First-principles data

At the HSE06@PBE level, zinc-blende SiGe(110) surface (H-passivated thin film, t = 7.9 Å) shows an ionization potential of 4.9 eV.

At the DFT-PBE level, the (10-10) surface of wurtzite InN (P63mc) (15.3 Å film) shows an ionization potential of 5.0 eV.

At the DFT-PBE level, InGaPAs(11-20) surface (R3m, No. 160) (6.2 Å slab) shows an ionization potential of 5.1 eV.

According to LAK, Al2NP(11-20) surface (P3m1, No. 156) (5.2 Å slab) has an ionization potential of 5.7 eV.

According to WC, an isolated sheet of GeSb2Se2Te2 (R3m, No. 160) (1 monolayer) (remark: doubtful) has an ionization potential of 5.9 eV.

At the PW91 level, the (010) surface of Sn2Si3CGe4 (Cm) (3.9 Å film) shows an ionization potential of 4.8 eV.

At the DFT (LDA) level, an isolated sheet of Zr2TiSnN4Cl4 (Fmm2, No. 42) (number of layers: 2) (remark: doubtful) shows an ionization potential of 6.8 eV.

At the DFT-PBE level, tetragonal zirconium oxysulfide(100) surface (P4/nmm, No. 129) (5.4 Å slab) shows an ionization potential of 5.7 eV.

At the revPBE level, the (010) surface of Ga2AlN3 (Imm2) (14.3 Å film) shows an ionization potential of 5.7 eV.

According to HSE06@PBE, an isolated sheet of platinum disulfide has an ionization potential of 7.0 eV.

At the PBE+D3(BJ) level, an isolated sheet of antimony telluride (R-3m, No. 166) (1 monolayer) shows an ionization potential of 4.9 eV.

According to DFT-HSE06, lithium tetraselenophosphate(100) surface (I-42m, No. 121) (11.9 Å slab) has an ionization potential of 5.9 eV.

According to DFT-PBE, Ga3AsSb2(11-20) surface (P3m1, No. 156) (8.6 Å slab) has an ionization potential of 4.7 eV.

According to DFT-PBEsol, zinc-blende hafnium carbide(110) surface (14.1 Å slab) has an ionization potential of 3.2 eV.

According to HSE06@PBE, gallium niobate(100) surface (C2/m, No. 12) (6.0 Å slab) has an ionization potential of 8.8 eV.

According to revTPSS, an isolated sheet of SnGeSe2 has an ionization potential of 4.4 eV.

According to r2SCAN+D3(BJ), an isolated sheet of 2H-WSSe (number of layers: 3) (remark: doubtful) has an ionization potential of 5.8 eV.

According to PW91, Al2PAs(110) surface (Pmn2_1, No. 31) (3.4 Å slab) has an ionization potential of 5.8 eV.

At the DFT-PBEsol level, ZrHfO4(001) surface (P2/c, No. 13) (10.6 Å slab) shows an ionization potential of 6.0 eV.

According to PBE0@PBE, an isolated sheet of TlAlBr4 (C2/m, No. 12) (number of layers: 2) has an ionization potential of 7.5 eV.

According to DFT (LDA), a sheet of BiSb5Se3Te6 (Cm) (1 layer) has an ionization potential of 5.1 eV.

According to DFT-r2SCAN, GaAlNAs(11-20) surface (P3m1, No. 156) (7.2 Å slab) has an ionization potential of 5.2 eV.

At the DFT-PBE level, AlBN2(010) surface (Cm, No. 8) (6.7 Å slab) shows an ionization potential of 4.8 eV.

At the DFT-r2SCAN level, GeSiO4(100) surface (Cmmm, No. 65) (15.3 Å slab) shows an ionization potential of 8.3 eV.